formula & system & method & remark & Q_Bader of Hf (ground state) [e] & Bader charge on core-ionised Hf, counting the hole's positive charge [e] \\
\hline
surface-hydroxylated m-HfO2(001) (7.6 OH_br/nm²) & surface Hf atom (bonded to 6 O, and to N of the adsorbate; 0.9 Å below the adsorbate-free surface's top heavy atom) beside the adsorbed product of the step O-H* + Hf(NEtMe)4 → O-Hf(NEtMe)3* + HNEtMe, adsorbed at an areal density of 0.95/nm² & r2SCAN on r2SCAN+rVV10 geometries & the product may have lower forms & 2.64 & 2.75 \\